First-principles data

## ZrHfO4 (Pc, no. 7), antimony on the hafnium site, polar orthorhombic phase, Hf and Zr in alternate (001) planes, charge 0, spin 1/2, about C1 symmetry, nucleus: O with 1 Hf at 2.06 Å and 2 Zr at 2.06 to 2.18 Å, 2.59 Å from the atom with the most spin
PBEsol on HSE06 geometries results
remark: this charge is never the stable one
Fermi contact hyperfine coupling a_iso of ¹⁷O: -25.5 MHz
¹⁷O dipolar hyperfine coupling T (A∥ = a_iso + 2T): -5.05 MHz
oxygen-17 quadrupole coupling constant (QCC): -1.44 MHz
∫(ρ↑ − ρ↓) dV over the atom's Voronoi cell: 0.044 electrons